DFT results

| Crystal | Symmetry | Functional | Remark | Formation energy from the elements [eV atom⁻¹] |
|---|---|---|---|---|
| Tl2LiAgI2Cl2 | Pmm2 | DFT (r2SCAN) | - | -1.04 |
| GaSn₂As | I4̄2d | DFT (r2SCAN) | - | -0.08 |
| Zr₂IrZn | P2₁/m | PET-OMat-S (machine-learned potential) | - | -0.63 |
| Pb₁₀Mg₂Te₅Se₆S | I4mm | hybrid DFT (HSE06) | - | -0.59 |
| MnPt₂Al₄ | R3̄m | DFT (PBEsol) | - | -0.76 |
| PdAgZn₂ | P4/mmm | vdW-DF2 | doubtful: it includes the strain energy of another functional's geometry | -0.16 |
| Bi₂ScAlO₆ | R3 | DFT (PBEsol) | - | -2.33 |
| Ba₃RuFe₂O₉ | P3̄m1 | DFT (PBEsol) | - | -1.98 |
| Y2Zr2N3 | C2/m | DFT-LDA | doubtful: it includes the strain energy of another functional's geometry | -1.91 |
| Hf₅ZrCo₂ | Cm | OFR2 | doubtful: it includes the strain energy of another functional's geometry | -0.21 |
| NiCu₈ | I4/mmm | DFT (r2SCAN) | - | 0.01 |
| CoCu5Al | I4mm | DFT (PBEsol) | - | 0.02 |
| ScAlGe | I4/mmm | DFT (r2SCAN) | - | -0.64 |
| TaPdNiTe₃ | P2₁/m | N12 | doubtful: it includes the strain energy of another functional's geometry | -0.46 |
| FeCoNi5Pt | Immm | DFT (r2SCAN) | - | -0.10 |
| Ca2NbN3 | C2/c | hybrid DFT (HSE06) | - | -1.27 |